Simulation summary

Formula	Symmetry	Case	Theory	Remark	Result
encounter complex for gas-phase conversion of PtF$_{6}$ and SiH$_{2}$Cl$_{2}$ into PtHF$_{5}$ and SiHCl$_{2}$F by ligand exchange	-	S = 1	r²SCAN-D4//ωB97X-D3(BJ)	not checked against measurements; strong spin-orbit coupling is left out	enthalpy relative to the separated reactants at 298 K -20.6 kJ mol⁻¹
pseudomorphic Al0.25Ga0.75N on GaN(0001)	-	Ga atom (bonded to 3 N at 1.95 to 2.00 Å; 1.9 Å from the defect's centre; 0.9 Å into the GaN from the interface at the Ga face (0001) of GaN) at an N vacancy (charge 0; spin moment 1 μB; 1.6 Å into the GaN from the interface at the Ga face (0001) of GaN) in a stack	HSE06 ΔSCF	atoms' shifts narrowly missed their lab check; one small model of the interface; the alloy is an ordered stand-in; the mean of any spin-split line	ΔE$_{B}$(Ga 2p) with respect to the mean E$_{B}$ inside the GaN without the defect -0.17 eV
monoclinic HfO$_{2}$ (100) twin boundary, F on O site	-	substituting on the most open O site, charge +1, one solute atom per 1.10 nm²	DFT-r2SCAN	not checked against measurements; no finite-size charge correction	energy of the segregated solute minus that of the solute on a substitutional site in bulk HfO$_{2}$ -0.01 eV
wurtzite ZnO	P6$_{3}$mc, no. 186	Pd incorporated on the Zn sublattice ($\mathrm{Pd_{Zn}}$), charge -1, spin 1/2, about Cs symmetry, nucleus: Zn with 4 O at 1.97 to 1.98 Å, 5.05 Å from the atom with the most spin	DD-PBE0 on HSE06 geometries	the isotropic part lacks core polarization	isotropic part of the zinc-67 hyperfine coupling 3.16 MHz; ⁶⁷Zn dipolar hyperfine coupling T (A∥ = a$_{iso}$ + 2T) 0.28 MHz
amorphous In-Ga-Zn oxide (In:Ga:Zn = 2:3:1)	-	O atom (bonded to 2 In and 2 Zn; 3.32 Å from the defect) at an O vacancy holding one H (charge +1; as H on metal; the missing O was bonded to 1 In, 1 Ga and 2 Zn; nearest metals Zn at 1.9 Å, Zn at 2.0 Å, Ga at 2.1 Å, In at 2.4 Å and In at 3.3 Å)	LAK on r²SCAN geometries	such values missed their lab check; a learned potential made the glass	¹⁷O QCC (C_Q) -1.79 MHz
bare Ir(111)	-	ordered monolayer of the phosphonic acid C7H9O3P (R-PO(OH)2 → RPO3H* + ½ H2, R = benzyl), 4.49 molecules per nm², 2 per cell	optB88-vdW on rev-vdW-DF2 geometries	not checked against measurements; noisy by about 0.05 eV	work function of the surface without the monolayer 5.77 eV
alpha-Ga2O3	R-3c	La on Ga's site, neutral, La relaxed off the site	r²SCAN + T-matrix	not checked against measurements; the change in the bonds probably reaches beyond the atoms calculated	ν$_{res}$, lowest resonant scattering frequency of phonons, sharp or broad, from phase shifts 2.8 THz
AlIn$_{3}$As$_{4}$	P$\bar{4}$3m, no. 215	Pt incorporated on the Al sublattice ($\mathrm{Pt_{Al}}$), alloy with ordered site occupancies	DFT-HSE06	-	lowest value of q among the stable charge states -1 e
surface step Si$_{2}$H$_{6}$* + I* → SiH$_{3}$SiH$_{2}$* + HI* on the Si-terminated Mo$_{3}$Si(110) surface carrying 5.9 preadsorbed I per nm²	-	supercell area of 1.35 nm²	rev-vdW-DF2	not checked against measurements; it may split as it lands	surface reaction energy ΔE, each adsorbate in its own cell 0.12 eV
Si(100)-(2×1), with one H on each dimer atom	-	etch step (*Si)2(*SiH)Si• + HCl(g) → (*Si)2(*SiH)SiCl + H(g) (the dangling bond taking Cl from HCl), 1.18 nm² cell	transition-state theory on HSE06-D3(BJ)//r²SCAN+rVV10 with a ωB97M-V cluster correction	r2SCAN+rVV10 missed its lab check on barriers; semilocal DFT tends to lower or remove radicals' barriers	log10 of the elementary-step rate per free surface site in s⁻¹ from the gas at p = 1 Torr and T = 25 °C -8.0; log10 of the elementary-step rate per free surface site in s⁻¹ from the gas at p = 1 Torr and T = 250 °C -2.8; log10 of the elementary-step rate per free surface site in s⁻¹ from the gas at p = 1 Torr and T = 600 °C 0.1; log10 k (k in s⁻¹, reaction from the adsorbed state, 25 °C) -1.6; log10 k (k in s⁻¹, reaction from the adsorbed state, 250 °C) 4.7
amorphous In-Zn oxide (In:Zn = 1:1)	-	O atom (bonded to 2 In and 2 Zn; 3.15 Å from the defect) at an O vacancy (charge +2; the missing O was bonded to 2 In and 2 Zn; nearest metals In at 2.4 Å, In at 2.7 Å, Zn at 2.7 Å, Zn at 2.7 Å and Zn at 2.7 Å)	HSE06 on r²SCAN geometries	such values missed their lab check; a learned potential made the glass	¹⁷O QCC (C_Q) -2.55 MHz
GaN(0001), with three F for every four top Ga atoms	-	reaction Ga* + F* + H(Me2amd)(g) → Ga(Me2amd)* + HF(g) (Me2amd = N,N'-dimethylacetamidinate) at a top Ga atom (originally bonded to 3 N and 3 F), 1.40 nm² cell	rev-vdW-DF2//r²SCAN+rVV10	not checked against measurements; the polar slab has an unscreened field	reaction energy of the ligand's uptake -1.79 eV
SiH$_{2}$I on the Co/Si-terminated (100) surface of CoSi at an initial CO coverage of 3.4 nm⁻²	-	supercell area of 1.17 nm²	rev-vdW-DF2	-	q$_{Bader}$(ads) 0.09 e; work function change upon adsorption, ΔΦ -0.23 eV; highest harmonic wavenumber of the adsorbate 2155 cm^-1
amorphous In$_{2}$O$_{3}$	-	O atom (bonded to 3 In; 2.53 Å from the defect) at an O vacancy (charge +2; the missing O was bonded to 4 In; nearest metals In at 2.5 Å, In at 2.5 Å, In at 2.5 Å, In at 2.7 Å and In at 3.5 Å)	LAK on r²SCAN geometries	such values missed their lab check; a learned potential made the glass	¹⁷O QCC (C_Q) 4.57 MHz
amorphous In-Ga mixed oxide with a molar In-to-Ga ratio of 2:1	-	O atom (bonded to 4 In at 2.07 to 2.44 Å), undefected host, quenched structure no. 6	r²SCAN with semicore states	such values missed their lab check; a learned potential made the glass	¹⁷O QCC (C_Q) 3.28 MHz
3C-SiC	-	Cu incorporated on the Si sublattice ($\mathrm{Cu_{Si}}$), charge state -1, 2 unpaired electrons	DFT-PBEsol	rough, as its electronic state depends on the k-points; sensitive to a small gap between the defect's levels	spring constant along the Cu–C axis for each of the 3 nearest C atoms 5.1 eV/Å²; Cu–C stretching force constant for the 4th nearest C atom 5.5 eV/Å²
HF$_{2}$⁻-mediated Ta–O bond scission in the Ta$_{2}$O$_{5}$ model cluster TaO(OH)$_{2}$-OTaO(OH)$_{2}$ in water	-	extra explicit waters: 6, etchant: 1 M, path: new group binds to the metal first	LC-ωPBE-D3(BJ)/SMD//B3LYP-D4	this method missed its lab check; no saddle was found, so a constrained structure stands in for it; includes the metal's uptake of water; the metal may hold too few waters; forms with a further bridge, which can be much lower, were left out	Gibbs free energy change at 25 °C on going from the separated reactants to transition state 4 (breaking of the Ta-O bond) -107.3 kJ mol⁻¹
amorphous phase of In-Ga-Zn-O with 1:2:1 cation stoichiometry	-	Zn atom (bonded to 4 O; 3.16 Å from the defect) at interstitial H (charge -1; as H on metal; nearest metals Ga at 1.6 Å, Zn at 2.1 Å, In at 2.8 Å, Zn at 3.0 Å and Zn at 3.2 Å)	DFT-r2SCAN	not checked against measurements; a learned potential made the glass; usually not the lowest form at this charge; without the cell's charged background, about 0.2 eV higher per unit of positive charge; with the core hole its sign may differ	Zn 1s binding energy shift without final-state effects, relative to the Zn average in the defect-free film -0.02 eV; ΔE$_{B}$(Zn 1s, initial state) with respect to the same site in the defect-free cell -0.13 eV
paratellurite (TeO$_{2}$)	-	Pd interstitial ($\mathrm{Pd_{i}}$)	r²SCAN with HSE06 band edges	a lower state may be missing	zero-phonon line for hole capture in charge state 0 2.16 eV; reorganization energy for hole capture by the q = 0 defect 1.12 eV; ⟨ħω⟩ (h⁺ capture, initial q = 0) 33 meV; classical barrier for nonradiative hole capture in charge state 0 0.25 eV; emission bandwidth at 300 K for hole capture by a center of charge 0 0.60 eV
ZnMgO$_{2}$	Pmc2$_{1}$, no. 26	Sn incorporated on the Mg sublattice ($\mathrm{Sn_{Mg}}$), ordered alloy, chemical potentials referenced to the elemental phases	rev-vdW-DF2 with HSE06 band edges	an unsure finite-size correction; not checked against measurements	midgap formation energy 2.60 eV; ground-state defect charge for E$_{F}$ − E$_{V}$ = E$_{g}$/2 2 e
hydroxylated ($\bar{1}$11) face of monoclinic-phase ZrO$_{2}$ bearing 4.5 bridging OH groups per square nanometer	-	C atom (bonded to 3 C and Ru; one of 2 alike) of intact adsorbed Ru(EtCp)2, coverage 0.75 × 10¹⁴ cm⁻²	r²SCAN ΔSCF on r²SCAN+rVV10 geometries	not checked against measurements	core-level C 1s binding-energy shift (relative to C bonded to 3 C and Ru in gaseous Ru(EtCp)2) -0.38 eV; initial-state part of the C 1s shift (relative to C bonded to 3 C and Ru in gaseous Ru(EtCp)2) 0.44 eV; final-state (screening) part of the C 1s shift (relative to C bonded to 3 C and Ru in gaseous Ru(EtCp)2) -0.82 eV
(Mg, Hf) co-doped layered hexagonal AlN with 16.7% Mg and 16.7% Hf on the cation sites, layers held flat	-	epitaxially strained to the (0001) plane of the wurtzite phase at +3% biaxial strain, single Al$_{32}$Mg$_{8}$Hf$_{8}$N$_{48}$ SQS	DFT-PBEsol	not checked against measurements	energy relative to the wz film 59.2 meV per formula unit
amorphous W$_{4}$N with one added V atom	-	initially placed in the largest voids and relaxed, averaged over sites	DFT-r2SCAN	not checked against measurements; a learned potential made the glass	E$_{sol}$ vs. bulk V 0.00 eV
amorphous As2Se3	-	one CO2 molecule, at one cell's lowest site, centred 2.81 Å from the nearest atom of the undisturbed glass, closest contact O to As 3.11 Å	PBE0-D3(BJ) on r²SCAN+rVV10 geometries	not checked against measurements; a learned potential made the glass	incorporation energy E$_{inc}$ (free-gas reference, negative means bound) -0.28 eV
aqueous [Sc(C6H4O2)(H2O)4]⁺	-	octahedral, singlet, ligand bound by 2 phenolic O; ligand, in any protonation state: catecholate	B3LYP-D4/C-PCM with no outer waters	-	highest vibrational wavenumber in the harmonic approximation 3832 cm^-1
MgAl2O4 spinel	Fd-3m	interstitial W	r²SCAN with HSE06 band edges	a lower state may be missing; the guest may have taken a host atom's site	most positive thermodynamically stable charge state 6 e
bare Ru(0001)	-	one impact of a neutral 25 eV H atom, incident along the normal, on a line that passes 0.77 Å from Ru at the top and 1.30 Å from Ru 2.0 Å below the top, slab at 0 K, depths below the host's highest atom, negative above it	r²SCAN molecular dynamics	one trajectory, not a mean; leaves out the loss to the electrons, which may be larger	total kinetic energy of the slab atoms after 13.5 fs 0.98 eV; total kinetic energy of the slab atoms after 59.4 fs 0.30 eV
ZnTe:In (F-43m, N_In = 2.8×10²⁰ cm⁻³, 1.56% of Zn sites)	-	ordered neutral dopants, r2SCAN+rVV10 lattice parameters of the pristine host, spin-orbit coupling neglected	LAK on r²SCAN geometries	not checked against measurements; other states lie between the host-like edges	calculated lowest unoccupied minus highest occupied band energy in the doped supercell over the k-point set 0.227 eV
alpha-Al$_{2}$O$_{3}$	R$\bar{3}$c, no. 167	complex of C incorporated on the O sublattice and La incorporated on the Al sublattice ($\mathrm{C_{O}}$–$\mathrm{La_{Al}}$), charge 0, atom: O with 1 C at 1.71 Å and 4 Al at 1.83 to 2.20 Å, 1.7 Å from the defect	HSE06 ΔSCF on r²SCAN geometries	such values missed their lab check	O 1s core-level binding energy shift from the defect-free crystal 0.37 eV
W$_{2}$C	P$\bar{3}$1m, no. 162	fluorine trapped by the tungsten vacancy, F with 3 W and 1 C neighbors	DFT-r2SCAN	-	nearest F–W separation 2.08 Å; nearest F–C separation 2.34 Å; off-centre distance of fluorine from the closest ideal tungsten site (vacated) 1.33 Å
near-interface H interstitial at Si$_{3}$N$_{4}$ on GaN(1$\bar{1}$00)	-	5.8 Å into the GaN from interface 2, bonded to 1 Ga + 1 N at charge +1, bonded to 3 Ga at charge -1	TASK	one site in one model; the same calculation in HSE06 missed its lab check	trap energy E$_{T}$ − E$_{V}$ for the +1/-1 transition, with respect to the GaN valence band 2.36 eV
unpassivated clean GaP(110) surface	-	neutral O atom on P's site, 1.25 nm² supercell	r²SCAN+rVV10	-	Bader charge of the O atom in the top atomic layer -1.28 e; Bader atomic charge of O in layer 2 -1.29 e; Bader charge of O in the sixth atomic layer -1.28 e